| formula | symmetry | system | theory | remark | edge energy per length divided by that of the step parallel to [-111] |
|---|---|---|---|---|---|
| cubic W | Im-3m | [0-11]-oriented step edge, as found on vicinal surfaces inclined toward (100), on the (211) face, unreconstructed, one layer high | PBEsol | the same calculation in r2SCAN+rVV10 missed its lab check; not converged with the slab's thickness or the k-mesh; depends on the convention for the terraces' area, here their perpendicular projection | 2.20 |